Simulation summary

AuCuAl (space group P3m1, No. 156) by r2SCAN-L => volume 14.9 Å³ per atom
MgCdSe₂ (space group P4/mmm, No. 123) by BEEF-vdW => lowest optical phonon at the zone centre (negative if imaginary) 53.10 cm⁻¹